First-principles data

r²SCAN run on orthorhombic Sc2Ni4Ga3 in Cmce, orthorhombic finished: d_NN(Ni–Ga) = 2.37 Å, d_NN(Sc–Ni) = 2.71 Å
r2SCAN+rVV10 run on triclinic C9H9N3O6RbS2V in P-1, triclinic finished: d_NN(O–H) = 0.97 Å, d_NN(C–H) = 1.08 Å, d_NN(O–N) = 1.23 Å, d_NN(C–N) = 1.30 Å, d_NN(C–O) = 1.30 Å, distance between nearest carbon atoms = 1.37 Å
r²SCAN run on orthorhombic W2NiB2 in Immm, orthorhombic finished: distance between nearest boron atoms = 1.85 Å, d_NN(Ni–B) = 2.09 Å, d_NN(W–B) = 2.32 Å
r²SCAN run on orthorhombic V2Mn3Si in Cmmm, orthorhombic finished: d_NN(V–Mn) = 2.54 Å, d_NN(Mn–Si) = 2.58 Å
r2SCAN+rVV10 run on C11H14ClN3O3S in P-1 finished: d_NN(H–O) = 0.98 Å, d_NN(H–N) = 1.02 Å, d_NN(C–H) = 1.08 Å, d_NN(C–O) = 1.23 Å, d_NN(C–N) = 1.29 Å, distance between nearest carbon atoms = 1.37 Å
r2SCAN+rVV10 run on monoclinic TeF4 in C2/c, monoclinic finished: d_NN(Te–F) = 1.87 Å
r2SCAN+rVV10 run on rhombohedral Tl3La3HfS8 in R-3m, rhombohedral finished: d_NN(Hf–S) = 2.59 Å, d_NN(La–S) = 2.85 Å, d_NN(Tl–S) = 3.21 Å
r2SCAN+rVV10 run on monoclinic KNaPu2Br8 in P2/m, monoclinic finished: d_NN(Pu–Br) = 2.81 Å, d_NN(Na–Br) = 2.90 Å, d_NN(K–Br) = 3.14 Å
r²SCAN run on rhombohedral Cr2Rh2C in R-3m, rhombohedral finished: d_NN(Cr–C) = 1.96 Å, d_NN(Cr–Rh) = 2.58 Å
r2SCAN+rVV10 run on triclinic C20H18N2O6 in P-1, triclinic finished: d_NN(C–H) = 1.08 Å, d_NN(C–O) = 1.20 Å, distance between nearest carbon atoms = 1.38 Å, d_NN(C–N) = 1.38 Å
r²SCAN run on monoclinic Zr2Zn2Ga in C2/m, monoclinic finished: d_NN(Zn–Ga) = 2.45 Å, d_NN(Zr–Zn) = 2.78 Å
r²SCAN run on HfN in P63/mmc finished: d_NN(Hf–N) = 2.27 Å
r2SCAN+U run on triclinic CuMn7(PO4)12 in P1, triclinic finished: d_NN(P–O) = 1.51 Å, d_NN(Mn–O) = 1.84 Å, d_NN(Cu–O) = 1.93 Å
r2SCAN+U run on rhombohedral CoMn3O8 in R-3m, rhombohedral finished: d_NN(Co–O) = 1.88 Å, d_NN(Mn–O) = 1.91 Å
r²SCAN run on monoclinic Y6Ag2N in P21/c, monoclinic finished: d_NN(Y–N) = 2.41 Å, d_NN(Y–Ag) = 2.86 Å
r2SCAN+rVV10 run on tetragonal KSbBr6 in P42/m, tetragonal finished: d_NN(Sb–Br) = 2.58 Å, d_NN(K–Br) = 3.23 Å
r2SCAN+rVV10 run on Ba2GeBr6 in P21/c finished: d_NN(Ge–Br) = 2.77 Å, d_NN(Ba–Br) = 3.25 Å
r²SCAN run on tetragonal Sc2WNi9 in P4/mmm, tetragonal finished: distance between nearest nickel atoms = 2.50 Å, d_NN(W–Ni) = 2.50 Å, d_NN(Sc–Ni) = 2.55 Å
r²SCAN run on monoclinic TaPd4Cu in C2/m, monoclinic finished: d_NN(Ta–Pd) = 2.65 Å, d_NN(Pd–Cu) = 2.66 Å
r2SCAN+U run on monoclinic Ca3AcTi4O12 in Pm, monoclinic finished: d_NN(Ti–O) = 1.93 Å, d_NN(Ca–O) = 2.38 Å, d_NN(Ac–O) = 2.51 Å
r²SCAN run on hexagonal YFe6Si6 in P6/mmm, hexagonal finished: distance between nearest silicon atoms = 2.35 Å, d_NN(Fe–Si) = 2.43 Å, d_NN(Y–Si) = 2.78 Å
r2SCAN+rVV10 run on monoclinic Rb2Ra3Br8 in C2/m, monoclinic finished: d_NN(Ra–Br) = 3.25 Å, d_NN(Rb–Br) = 3.42 Å
r2SCAN+U run on triclinic U2Np3O10 in P-1, triclinic finished: d_NN(Np–O) = 2.28 Å, d_NN(U–O) = 2.29 Å
r²SCAN run on triclinic Mn13Si2 in P-1, triclinic finished: distance between nearest manganese atoms = 2.54 Å, d_NN(Mn–Si) = 2.58 Å
r²SCAN run on V2Pd6Cu in Fmmm finished: d_NN(V–Pd) = 2.61 Å, d_NN(Pd–Cu) = 2.63 Å
r2SCAN+rVV10 run on hexagonal La3HfBi5 in P63/mcm, hexagonal finished: d_NN(Hf–Bi) = 3.01 Å, distance between nearest bismuth atoms = 3.25 Å, d_NN(La–Bi) = 3.31 Å
r2SCAN+rVV10 run on Rb2BiHBr6 in Cm finished: d_NN(H–Br) = 1.60 Å, d_NN(Bi–Br) = 2.70 Å, d_NN(Rb–Br) = 3.51 Å
r2SCAN+rVV10 run on monoclinic C14H15FeNO2 in P21, monoclinic finished: d_NN(H–O) = 0.99 Å, d_NN(H–C) = 1.08 Å, d_NN(N–C) = 1.28 Å, d_NN(C–O) = 1.35 Å, distance between nearest carbon atoms = 1.42 Å, d_NN(Fe–C) = 2.02 Å
r²SCAN run on monoclinic Hf8Fe2Pt in C2/m, monoclinic finished: d_NN(Hf–Fe) = 2.35 Å, d_NN(Hf–Pt) = 2.80 Å
r²SCAN run on Ca3RhSn in Fmmm finished: distance between nearest tin atoms = 2.80 Å, d_NN(Ca–Rh) = 2.90 Å
r2SCAN+rVV10 run on monoclinic K2TaBr2Cl4 in C2/m, monoclinic finished: d_NN(Ta–Cl) = 2.40 Å, d_NN(Ta–Br) = 2.59 Å, d_NN(K–Cl) = 3.31 Å
r²SCAN run on tetragonal Ag4Zn3Ga in P4/mmm, tetragonal finished: d_NN(Ag–Zn) = 2.71 Å, d_NN(Ag–Ga) = 2.82 Å